First-principles data

monoclinic Sr₂YTaO₆ (space group P2₁/c, #14), 600 K
functional: r2SCAN
lattice contribution to the thermal conductivity parallel to a: 1.8 W/m-K
lattice thermal conductivity along [010]: 1.8 W/m-K
κ_lat (c axis): 1.9 W/m-K

trigonal HgGeSe (space group P3m1, #156)
functional: r2SCAN+rVV10
formation energy from the elements: -0.07 eV/atom

monoclinic Ca₂HfSnN₄ (space group P2/m, #10)
functional: r2SCAN
rms atomic displacement of calcium per Cartesian direction at 0 K: 0.044 angstrom
rms atomic displacement of hafnium per Cartesian direction at 0 K: 0.029 angstrom
rms atomic displacement of tin per Cartesian direction at 0 K: 0.032 angstrom
rms atomic displacement of nitrogen per Cartesian direction at 0 K: 0.054 angstrom

cubic ZnNiCr₄Se₈ (space group F4̄3m, #216)
functional: r2SCAN
magnetic moment: 0.71 μB per atom